Simulation summary

Crystal & Symmetry & System & Method & Remark & Result \\
\hline
cubic-derived (Fm-3m) HfO₂ (110) film with 3 layers of metal ions and vacuum on both sides & - & uncovered surfaces, symmetry kept fixed & LDA on r2SCAN+rVV10 geometries & not checked against measurements; keeps its phase only while its symmetry is held & surface energy γ (mean of both faces) 2.08 J/m²; ΔE vs. bulk monoclinic (P21/c) 1719.7 meV per cation; magnitude of the vacuum potential step across the slab 0.00 eV \\
a free-standing (11-20) film of 6 cation layers cut from α (corundum, R-3c) Al2O3 & - & indexed on a 4.8 × 4.8 × 13.0 Å cell, with 2 HCl taken up on each face per 36 Å² cell & r2SCAN+rVV10 & not checked against measurements & surface energy γ (mean of both faces, relative to the crystal and free HCl at 0 K) 0.71 J/m²; total energy referenced to the bulk alpha phase (corundum structure, R3̄c) and isolated HCl molecules (T = 0 K) 132.2 meV per cation; total-energy change on adsorption per HCl added to the pristine slab (negative if stabilizing) -2.017 eV \\
freestanding anatase (I41/amd) TiO₂ (112) slab with 6 cation layers & - & adsorbate density 1 H₂O/29 Å² on each face & r2SCAN+rVV10 & this method missed its lab check & surface energy γ (mean of both faces, relative to the crystal and free H2O at 0 K) 0.42 J/m²; total-energy change on adsorption per H₂O added to the pristine slab (negative if stabilizing) -1.389 eV \\
a free-standing (100) film of 8 cation layers cut from polar orthorhombic (Pca21) ZrO2 & - & polar axis c, with 2 H2O taken up on each face per 26 Å² cell & HSE06 on r2SCAN+rVV10 geometries & the same calculation in r2SCAN+rVV10 missed its lab check & surface energy γ (mean of both faces, relative to the crystal and free H2O at 0 K) -0.01 J/m²; total-energy change on adsorption per H₂O added to the pristine slab (negative if stabilizing) -1.119 eV \\
freestanding MgO thin film with (100) surfaces and 8 cation layers derived from the Fm-3m rocksalt structure & - & uncapped, lattice free to relax in plane, pre-relaxation areas & one-shot HSE06 on r2SCAN+rVV10 orbitals and geometries & not checked against measurements & surface energy γ (mean of both faces) 0.96 J/m²; energy relative to the bulk rock salt (Fm-3m) phase 131.3 meV per cation \\
substrate-free Hf₀.₅Zr₀.₅O₂ film 5 cation layers thick, cut parallel to the (1̄11) plane of the monoclinic P21/c crystal & - & Hf and Zr ordered in alternating planes, 4 × (O → NH) per face per 44 Å² surface cell & r2SCAN on r2SCAN+rVV10 geometries & not checked against measurements & surface energy γ (mean of both faces, relative to the crystal and free NH3 and H2O at 0 K) 2.89 J/m²; E_form referenced to monoclinic P21/c bulk and free molecular NH₃ and H₂O at 0 K 792.7 meV per cation; E(products) − E(reactants) per O replaced by NH when the bare slab reacts with NH₃ and liberates H₂O 1.161 eV \\
(110) orthorhombic RhSi surface & Pnma & outer planes as cut: Rh2/Si/Si/Rh2 at depths of 0.0/0.5/0.9/1.4 Å, axes: 5.6 × 3.1 × 6.4 Å & optB88-vdW//rev-vdW-DF2 & not checked against measurements & surface energy γ (at mid-range chemical potentials) 2.16 J/m² \\
RuSi & Pm-3m & (100) surface, outer planes as cut: Si/Ru/Si/Ru at depths of 0.0/1.5/2.9/4.4 Å & RPBE//rev-vdW-DF2 & not checked against measurements & surface energy γ (at mid-range chemical potentials) 2.72 J/m² \\
WSi₂ & - & (2 2 1̄) face, C11b structure, unreconstructed, vicinal to (110), lowest-energy edge termination in PBEsol at midway chemical potentials, whose least coordinated atom is Si with 5 neighbours, with 1 more Si atom per period than the crystal and its terraces would have & r2SCAN+rVV10 on rescaled PBEsol geometries & not checked against measurements & surface energy γ (chemical potentials midway between the pure elements' limits) 2.69 J/m² \\